Compound & Symmetry & System & Method & Remark & Result \\
\hline
Ni3In & P63/mmc & Ti substituting for In, 1 in 6 & DFT (PBEsol) & - & D(E) averaged from about 0.4 eV below to about 0.4 eV above E$_F$ 1.151 states/eV per atom; spin polarization near E$_F$ -9.53 %; total spin moment per cell 1.465 μ_B; maximum local spin moment 0.097 μ_B \\
AgRh$_2$Sr$_6$ & P-31m & Pd dopant on a Rh site (PdRh), 25% Pd & HSE06 hybrid DFT & - & D(E) averaged from about 0.4 eV below to about 0.4 eV above E$_F$ 0.490 states/eV per atom \\
Al$_6$IrLa & P4/mmm & Y dopant on a La site (YLa), 1 in 4 & PBEsol+SOC & - & D(E) averaged from about 0.4 eV below to about 0.4 eV above E$_F$ 0.332 states/eV per atom \\
TiSnSe4 & C2/m & - & vdW-DF-C09 & - & D(E) averaged from about 0.4 eV below to about 0.4 eV above E$_F$ 0.419 states/eV per atom \\
In$_3$GaZn$_8$La$_3$ & P-1 & middle pair & DFT (PBEsol) & - & D(E) averaged from about 0.4 eV below to about 0.4 eV above E$_F$ 0.430 states/eV per atom; pair binding energy (negative = bound) 0.032 eV \\
CuPdHf & P4/nmm & Co dopant on a Pd site (CoPd), 1 in 8 & r2SCAN meta-GGA & - & D(E) averaged from about 0.4 eV below to about 0.4 eV above E$_F$ 0.348 states/eV per atom \\
Bi$_2$YLa & R-3m & neutral Li at an interstitial site (Li$_{\mathrm{i}}$), 28-atom cell & r2SCAN meta-GGA & - & D(E) averaged from about 0.4 eV below to about 0.4 eV above E$_F$ 0.167 states/eV per atom \\
NbHfTe$_4$ & P-3m1 & Ta dopant on a Nb site (TaNb), 1 in 4 & rMS-RPBEl & - & D(E) averaged from about 0.4 eV below to about 0.4 eV above E$_F$ 0.458 states/eV per atom \\
Pd & Cmcm & - & r2SCAN meta-GGA & - & D(E) averaged from about 0.4 eV below to about 0.4 eV above E$_F$ 1.782 states/eV per atom \\
inverse perovskite InNSm₃ & - & - & r2SCAN meta-GGA & - & D(E) averaged from about 0.4 eV below to about 0.4 eV above E$_F$ 1.986 states/eV per atom; spin polarization near E$_F$ 68.62 %; maximum local spin moment 5.362 μ_B \\
CV$_2$ & P-3m1 & Re dopant on a vanadium site (Re$_{\mathrm{V}}$), 1 in 18 & r2SCAN meta-GGA & - & D(E) averaged from about 0.4 eV below to about 0.4 eV above E$_F$ 0.512 states/eV per atom \\
AlRh$_2$Mg & Fm-3m & neutral Mg vacancy (VMg), 32-atom cell & r2SCAN meta-GGA & - & D(E) averaged from about 0.4 eV below to about 0.4 eV above E$_F$ 0.379 states/eV per atom \\
FeZr$_3$N & Cmcm & Ga dopant on a Fe site (GaFe), 1 in 6 & GAM & - & D(E) averaged from about 0.4 eV below to about 0.4 eV above E$_F$ 0.779 states/eV per atom \\
YAu2Ga2 & I4/mmm & neutral Y-on-Ga antisite, 25-atom cell & DFT (PBEsol) & - & D(E) averaged from about 0.4 eV below to about 0.4 eV above E$_F$ 0.415 states/eV per atom \\
ordered Ta$_{0.25}$Nb$_{0.75}$As$_{0.5}$P$_{0.5}$ & C2 & Pb dopant on an As site (PbAs) (site 2 of 2), 1 in 8 & HSE06 hybrid DFT & - & D(E) averaged from about 0.4 eV below to about 0.4 eV above E$_F$ 0.227 states/eV per atom \\
Sc2Ag3 & I4/mmm & - & r2SCAN meta-GGA & - & D(E) averaged from about 0.4 eV below to about 0.4 eV above E$_F$ 0.634 states/eV per atom \\
La3GeS2 & P-3m1 & Bi substituting for Ge, 1 in 4 & r2SCAN meta-GGA & - & D(E) averaged from about 0.4 eV below to about 0.4 eV above E$_F$ 0.418 states/eV per atom \\
GaMo$_2$TiC$_2$ & P6$_3$/mmc & - & HSE06 hybrid DFT & - & D(E) averaged from about 0.4 eV below to about 0.4 eV above E$_F$ 0.335 states/eV per atom \\
Ag$_{12}$Sr$_2$Ba & Fmmm & - & DFT (PBEsol) & - & D(E) averaged from about 0.4 eV below to about 0.4 eV above E$_F$ 0.349 states/eV per atom; mixing energy relative to SrAg$_4$ and BaAg$_4$ in the I4/mmm structure 3.427 meV atom⁻¹ \\
Ag$_2$YLa & Fm-3m & Li dopant on an Ag site (LiAg), 1 in 16 & r2SCAN meta-GGA & - & D(E) averaged from about 0.4 eV below to about 0.4 eV above E$_F$ 0.858 states/eV per atom \\
In$_3$Y$_2$La & P4/mmm & - & MS-B86bl & - & D(E) averaged from about 0.4 eV below to about 0.4 eV above E$_F$ 0.571 states/eV per atom \\
SnGa$_4$In$_3$Ba$_2$ & P-4m2 & neutral Ga self-interstitial (Ga$_{\mathrm{i}}$), 30-atom cell & HSE06 hybrid DFT & - & D(E) averaged from about 0.4 eV below to about 0.4 eV above E$_F$ 0.261 states/eV per atom \\
Y$_4$C$_5$ & Pbam & Si dopant on a C site (SiC) (site 3 of 3), 1 in 20 & SOGGA & - & D(E) averaged from about 0.4 eV below to about 0.4 eV above E$_F$ 0.330 states/eV per atom \\
GaPtMg$_2$O$_6$ & R3 & neutral O vacancy (VO) (site 1 of 2), 40-atom cell & HSEsol+SOC & doubtful: the run may have ended in a false, metastable or unconverged electronic or spin state & D(E) averaged from about 0.4 eV below to about 0.4 eV above E$_F$ 0.236 states/eV per atom \\